{"compound": "OH-terminated α-cristobalite SiO₂(101) with 4.9 OH nm⁻² as single silanols", "system": "reaction O-SiMe2Cl* + H2O → O-SiMe2(OH)* + HCl (co-reactant's ligand exchange; following O-H* + SiMe2Cl2 → O-SiMe2Cl* + HCl; the grafted Si is bonded to one O of the surface), 1.63 nm² cell", "method": "transition-state theory on HSE06-D3(BJ)//r2SCAN+rVV10 with a CCSD(T) cluster correction", "remark": "r2SCAN+rVV10 missed its lab check on barriers; a higher saddle may lie on the way", "base-10 logarithm of the forward reaction rate (s⁻¹ per vacant site) for the gaseous reactant at 1 Torr and 100 °C": -6.4, "base-10 logarithm of the forward reaction rate (s⁻¹ per vacant site) for the gaseous reactant at 1 Torr and 200 °C": -4.9, "base-10 logarithm of the forward reaction rate (s⁻¹ per vacant site) for the gaseous reactant at 1 Torr and 300 °C": -3.9, "base-10 logarithm of the forward reaction rate (s⁻¹ per vacant site) for the gaseous reactant at 1 Torr and 400 °C": -3.3, "base-10 log of the elementary-step rate constant, in s⁻¹, from the adsorbed initial state at 100 °C": -4.5, "base-10 log of the elementary-step rate constant, in s⁻¹, from the adsorbed initial state at 200 °C": -1.3}